Simulation summary

compound  space group  case  theory  result
rock-salt sodium bromide  -  +1% axial strain in the [001] direction  SevenNet-0 (machine-learned potential)  energy difference ΔE with respect to the unstrained lattice 0.257 meV per atom; uniaxial stress (tension positive) 0.295 GPa
indium gallium selenide InGaSe2  I222  +1.2% equibiaxial strain in (001)  PET-OMAD-S (machine-learned potential)  energy difference ΔE with respect to the unstrained lattice 1.461 meV per atom; mean in-plane stress σ∥ (positive = tensile) 0.784 GPa